Ga4Fe4N [No. 139] by MACE-MPA-0 (machine-learned potential) → ΔH_f 0.12 eV per atom
In4AlN2As3 [No. 8] by DFT (PBEsol) → ΔH_f -0.02 eV per atom
BeMnS2 [No. 122] by r2SCAN meta-GGA → ΔH_f -1.15 eV per atom
K3MgZn2P3O12 [No. 5] by r2SCAN meta-GGA (remark: doubtful: it includes the strain energy of another functional's geometry) → ΔH_f -2.47 eV per atom
Ti2Ir7 [Fmmm] by SevenNet-l3i5 (machine-learned potential) → ΔH_f -0.31 eV per atom
Zr4TaGe3 [I4/mcm] by DFT (PBEsol) → ΔH_f -0.80 eV per atom
CdPb4S3Se2 [No. 139] by AM05 (remark: doubtful: it includes the strain energy of another functional's geometry) → ΔH_f -0.47 eV per atom
orthorhombic perovskite barium titanium oxide by r2SCAN+D3(BJ)-ATM → ΔH_f -3.46 eV per atom; vs lab value: BaTiO3 (P4mm): formation enthalpy = -1659.8 kJ/mol, or -3.4405 eV/atom (298 K)
Mg2Zn5S5Se2 [No. 160] by DFT (PBEsol) → ΔH_f -0.93 eV per atom
BaPbRuGe2 [I4mm] by SevenNet-l3i5 (machine-learned potential) → ΔH_f -0.30 eV per atom
Hf2Nb3WN6 [No. 38] by DFT (PBEsol) → ΔH_f -1.29 eV per atom
CsIrF6 [No. 166] by SevenNet-0 (machine-learned potential) → ΔH_f -1.93 eV per atom
YScNb2Si2 [No. 46] by SevenNet-0 (machine-learned potential) → ΔH_f -0.64 eV per atom
Ag6Bi2SC4O16 [No. 203] by MACE-MPA-0 (machine-learned potential) → ΔH_f -1.03 eV per atom
MoCoNi2Si5 [No. 44] by PET-OMat-S (machine-learned potential) → ΔH_f -0.30 eV per atom
La2C2N4ClF [No. 6] by N12 → ΔH_f -1.47 eV per atom
ZnPtF6 [No. 163] by r2SCAN meta-GGA → ΔH_f -1.95 eV per atom
Ga2Sc4N3P3 [No. 156] by DFT (PBEsol) → ΔH_f -0.90 eV per atom
K2LiSb [No. 63] by WC → ΔH_f -0.54 eV per atom
SbSe2 [No. 12] by revTPSS (remark: doubtful: it includes the strain energy of another functional's geometry) → ΔH_f -0.25 eV per atom
Nb2WVS8 [Pmm2] by r2SCAN-L (remark: doubtful: it includes the strain energy of another functional's geometry) → ΔH_f -1.08 eV per atom
Al2B3N3As2 [R3m] by vdW-DF2 → ΔH_f -0.22 eV per atom
La3PbN2 [No. 139] by PET-OMat-S (machine-learned potential) → ΔH_f -1.11 eV per atom
iron chromium sulfide [No. 227] by SevenNet-l3i5 (machine-learned potential) (remark: not the ground state) → ΔH_f -0.58 eV per atom; vs lab value: formation enthalpy = -566.8 kJ/mol, or -0.8392 eV/atom (daubreelite, 298.15 K)
InAlPSb [P-4m2] by DFT-LDA (remark: doubtful: it includes the strain energy of another functional's geometry) → ΔH_f -0.18 eV per atom
MoCrIr6 [No. 123] by DFT (PBEsol) → ΔH_f -0.26 eV per atom
SrCuTeO6 [No. 162] by SevenNet-l3i5 (machine-learned potential) → ΔH_f -1.06 eV per atom
SrAg2Pb2 [P4/nmm] by OFR2 → ΔH_f -0.25 eV per atom
TaMoN2 [No. 187] by PET-OMat-S (machine-learned potential) → ΔH_f -0.77 eV per atom
B4N2PAs [Cm] by WC (remark: doubtful: it includes the strain energy of another functional's geometry) → ΔH_f -0.24 eV per atom
Ti4Ru5Al [No. 123] by r2SCAN+rVV10 (remark: doubtful: it includes the strain energy of another functional's geometry) → ΔH_f -0.86 eV per atom
Zn3ScInSe6 [No. 146] by SevenNet-0 (machine-learned potential) → ΔH_f -0.85 eV per atom